| crystal | system | theory | remark | isotropic ¹H HFCC [MHz] | smallest-magnitude principal value of the ¹H hyperfine tensor [MHz] | intermediate-magnitude principal value of the ¹H hyperfine tensor [MHz] | principal hyperfine parameter A$_{ii}$ of ¹H (largest in magnitude) [MHz] |
|---|---|---|---|---|---|---|---|
| amorphous InGaZnO$_{4}$ with a low mass density of 5.53 g cm⁻³ | H atom (neighbours In at 1.97 Å (which has 4 O), In at 1.98 Å (5 O), In at 2.40 Å (4 O); nearest O at 2.43 and 2.50 Å) at an O vacancy holding one H (charge 0; as H on metal; the missing O was bonded to 3 In and 1 Zn; nearest metals In at 1.8 Å, Zn at 2.2 Å, In at 2.5 Å, In at 2.7 Å and In at 2.8 Å) | DFT-r2SCAN | not checked against measurements; a learned potential made the glass; it may ionize in a larger cell; this form is never the stable one in HSE06 | 71.3 | 68.1 | 68.5 | 77.3 |